First-principles data

tetragonal GaCd2LiTe4 (space group I-42m) by PBEsol+D3(BJ) → hole effective mass mh* harmonically averaged over directions 0.269 m_e
monoclinic FeRuSr2O6 (space group C2/m), +0.5% strain applied along the [100] axis by DFT (r2SCAN) → computed electronic band gap 0.20 eV
Mn2NiGe (space group P4/mmm) by PET-OMat-S (machine-learned potential) → bulk modulus B0 120 GPa
tetragonal Ni3PtFe2V2 (space group I4mm) by DFT (r2SCAN) → V/N 12.1 Å^3/atom
Mg2Sn5S5Se2 (space group R3m), -0.8% biaxial strain in the (10-10) plane by DFT (r2SCAN) → lattice strain perpendicular to the (10-10) planes 0.754 %
orthorhombic ZrAg2Rb2Se4 (space group C222) by hybrid DFT (HSE06) → computed electronic band gap 2.51 eV
rhombohedral BiHg2SbO6 (space group R-3) by evGW@r2SCAN → computed electronic band gap 2.55 eV
rhombohedral HfSc2MgO6 (space group R3) by DFT (r2SCAN) → V/N 11.6 Å^3/atom
rhombohedral As2S2Se (space group R-3m) by r2SCAN+D3(BJ) → formation energy -0.09 eV per atom
Os2Sb2TeS (space group P-1), -3.6% uniaxial strain along [010] by BLYP → average electron effective mass 0.47 m_e
FeCo5Zn2 (space group I4/mmm) by MACE-MPA-0 (machine-learned potential) → G_VRH 68.32 GPa, isotropic Young's modulus in the Voigt–Reuss–Hill (VRH) scheme 181.4 GPa, elastic stiffness coefficient c11 315.3 GPa, elastic stiffness coefficient c12 60.31 GPa, elastic stiffness coefficient c13 159.3 GPa, elastic stiffness coefficient c33 194.2 GPa
orthorhombic ordered ZnGa1.5Al0.5In (space group Immm) by OFR2 → formation energy 0.14 eV per atom